We ran PBE0-D3(BJ) on the gas-phase reaction NH2Br → NH2 + Br and found that its initial-state N-Br bond length for the ligand that is lost is 1.885 angstrom, its overall Wiberg-Mayer bond order between the leaving ligand and the rest of the complex is 1.00, its k_rel (relaxed force constant) of the bond undergoing dissociation is 278 N/m, its q_Bader(LG), reactant (LG = leaving group) is 0.09 e and its electronic dissociation energy to unrelaxed fragments is 239 kJ/mol.